First-principles data

crystal	space group	system	method	remark	surface energy σ [J m-2]
CdInPS(01-15)	R3m	-	r2SCAN	may be polar	0.82
Ti5Sn2(10-17)	R-3m	-	r2SCAN	-	1.53
NbI3Cl	C2/m	(001) surface	r2SCAN+rVV10	-	0.13
K3Se5(001)	P1	-	r2SCAN	-	0.15
Ti5O	C2/c	(311) surface	r2SCAN	-	2.13
NbNiSi	Pnma	(210) surface, no spin	r2SCAN	-	2.35
Ba4Ta2O9(10-11)	P-62m	-	r2SCAN	-	0.71
scandium monotelluride(20-21)	P63/mmc	-	r2SCAN+rVV10	-	0.81
RbIn2As2(10-12)	P63/mmc	-	r2SCAN+rVV10	-	0.49
Hf3C2O(10-2)	C2/m	-	r2SCAN+rVV10	-	2.17
Pd5HgZn2(100)	I4/mmm	-	r2SCAN+rVV10	-	1.70
Pb3GeO8(010)	Immm	-	r2SCAN	-	0.85
In8Se	I4/mmm	(210) surface	r2SCAN+rVV10	-	0.42
CsVTeO6	Imma	(013) surface	r2SCAN	may be polar	0.85
ScFe2	Fd-3m	(100) surface	r2SCAN	-	2.01
KBa4O5(001)	I4/m	-	r2SCAN+rVV10	-	0.47
Cu3Se2S(100)	Cmcm	-	r2SCAN	-	0.41
Ca2Au6Si3(11-21)	P-62m	-	r2SCAN	-	0.92
Nb4W2Mo3(10-13)	P-3m1	-	r2SCAN	-	3.29
NbIBr2Cl(001)	Immm	-	r2SCAN+rVV10	-	0.13
SrGaP(101)	Pnma	-	r2SCAN	-	0.73
Zr3Ag4Zn2(010)	Cccm	-	r2SCAN+rVV10	-	1.95
Pd3Pb2Sb(100)	Cmc21	-	r2SCAN+rVV10	-	0.96
FeNi8(411)	I4/mmm	-	r2SCAN	-	2.50
Ba3IrO7(201)	P4/mbm	-	r2SCAN	-	0.55
Sr2NiTeO6(001)	I4/m	-	r2SCAN+U	may be polar	1.39
NaCrP2S6(101)	P21/c	-	r2SCAN	perhaps lowered by a distortion	0.15
WMo2O6(30-2)	P21/c	-	r2SCAN	-	1.86
Fe13Ge2(1-21)	P-1	-	r2SCAN	-	2.15
filled skutterudite Co4SnSb12(310)	-	nonmagnetic calculation	r2SCAN	-	0.76
In2GeTe4(211)	I-4	-	r2SCAN+rVV10	may be polar	0.30
BeSnAsP(110)	Cc	-	r2SCAN+rVV10	may be polar	1.13